First-principles data

Task: estimate the PBEsol ΔSCF on r²SCAN geometries result for the Al_Zr-Y_Zr associate in ordered Hf0.5Zr0.5O2 (Pc) (polar orthorhombic phase, Hf and Zr in alternate (001) planes, charge 0, atom: O with 1 O at 1.50 Å, 1 Al at 1.88 Å and 1 Hf at 2.31 Å, 1.9 Å from the defect) (remark: such values missed their lab check; less sure, as charge may have moved towards the hole).
Answer: O 1s BE shift referenced to the same crystallographic site in the pristine host 2.60 eV and O 1s core-level shift with respect to the site-averaged pristine bulk value 2.38 eV